Within DFT-HSE06, a Nb–O defect pair (Nb(Zr)–O(i)) in monoclinic ZrO2 (charge -2, spin 1/2, about C1 symmetry, nucleus: Zr with 8 O at 2.08 to 2.52 Å, 3.39 Å from the atom with the most spin) (remark: not checked against measurements) is found to have a quadrupolar coupling constant of ⁹¹Zr of 36.6 MHz and a quadrupolar asymmetry parameter ηQ of 0.41.